GGA-PBEsol gives a dilute O solute in SmZrN2 [R-3m] a heat of solution of oxygen on the nitrogen sublattice of -6.27 eV, an E_sol(O_N) at the solubility limit of 0.16 eV and a change in supercell volume on replacing one nitrogen atom with oxygen of -1.9 Å³.
HSE06 with spin-orbit coupling gives tetragonal Ag2ZnGeSe4 [I-42m, No. 121] a calculated electronic band gap of 0.7 eV.
HSE predicts that monoclinic Sr6Zr3O10S2 [P21/c, No. 14] has a calculated smallest direct band-gap energy Eg,dir of 3.90 eV.
r2SCAN+rVV10 predicts that monoclinic Hg2InBi5 [Cm, No. 8] has a formation energy from the elements of 0.1 eV/atom.
r²SCAN predicts that tetragonal Sr2Ir6TlGe2Si2As2 [I4/mmm, No. 139] has a density of 10.63 g/cc, a cohesive energy of the solid of 5.38 eV/atom and a density of states at the Fermi level of 0.24 per eV per atom.
r²SCAN predicts that the hexagonal LiFeO2(10-13) surface [P63mc, No. 186] (remark: perhaps lowered by a distortion) has a surface energy γ of 1.1 J m-2.
r²SCAN gives orthorhombic MoB2O6 [P2221, No. 17] a bulk modulus of 30 GPa.
GGA-PBEsol gives tetragonal SrMgRuSi2 [P4/nmm, No. 129] a net magnetization of 0.0 μB per atom.